DFT results

When Fe4CoNi7 (space group P-1) is calculated with LDA, the average DOS within approximately ±0.4 eV of the Fermi level is 1.051 states/eV per atom, the spin polarisation near the Fermi level is -55.71 % and the maximum site-projected spin moment is 2.611 μB.
We ran r²SCAN on Sc₇Ga₅Ge₆O₃₀ (space group P1, triclinic) and found that its bulk modulus K is 161 GPa.
We ran rigid-ion Morse (force field) on Zn₄Si₃GeO₁₂ (space group P1̄, triclinic) and found that its speed of sound (shear waves, polycrystal) is 4.500 km s⁻¹ and its Debye temperature ΘD from the average sound velocity is 725.2 K.
We ran LDA on Ga₂AlP₂Sb (space group Imm2, orthorhombic) (remark: doubtful: it includes the strain energy of another functional's geometry) and found that its ΔEf is -0.30 eV atom⁻¹.